DFT results

Within TM, Pt substituting for Ir (site 2 of 2) in TaIr (space group Pmma, #51) (1 in 12) is found to have a density of states N(E) averaged over approximately EF ± 0.4 eV of 0.740 states/eV per atom.
Within BEEF-vdW, TiRe3Pd10Cu2 (space group Pmmm, #47) (remark: doubtful: it includes the strain energy of another functional's geometry) is found to have a mixing enthalpy with respect to I4/mmm Ti2Pd5Cu and I4/mmm Re2Pd5Cu of -6.655 meV atom⁻¹.
Within DFT (LDA), a 2D sheet of NbTi2Mo2S10 (space group Cm, #8) (2 layers) is found to have a density of states N(E) averaged over approximately EF ± 0.2 eV of 0.542 states/eV per atom.
As substituting for S (next to 1 Ag and 3 In) in AgInS2 (space group Pmn21) (1 in 16) was studied in DFT (PBEsol), where its substitution energy equals 0.67 eV.
LaRh2CoGa4 (11-20) (space group R-3m, #166) (6.2 Å film) was studied in hybrid DFT (HSE06) (remark: doubtful: it includes the strain energy of another functional's geometry), where its surface energy σ equals 1.43 J/m².
Within hybrid DFT (HSE06), FeIrPt6 (100) (space group I4/mmm, #139) (9.6 Å film) is found to have a magnetization M of 0.72 μB per atom.
Rh5Ge2Si (100) (space group Pbam, #55) (8.1 Å film) was studied in r²SCAN+D3(BJ), where its vacuum work function equals 4.49 eV.
TaMo2CN2 (space group P-6m2, #187) was studied in hybrid DFT (HSE06), where its density of states N(E) averaged over approximately EF ± 0.4 eV equals 0.253 states/eV per atom.